[r²SCAN] rutile TiO2 (P42/mnm), Rh on Ti's site, charge -1, atom: Ti with 6 O at 1.89 to 2.01 Å, 2.9 Å from the defect: Bader charge of Ti (ground state) = 2.33 e, change in the Bader charge of Ti (from the perfect crystal) = -0.01 e
[r²SCAN on r²SCAN+rVV10 geometries] bare TiSi2 (001) substrate (C54 phase), surface Ti atom (bonded to 8 Si, and to O of the adsorbate; 0.1 Å above the adsorbate-free surface's top heavy atom) beside reacted W(CO)6 (split into C6O5W (on Si and Ti) and O (on Si and Ti)), coverage 0.64 per nm² (remark: the thin slab distorts; the surface is metastable, as it has a lower form; other products may be lower): Bader charge of Ti (ground state) = 1.31 e, Bader charge of Ti (with the core hole, counting its charge) = 0.91 e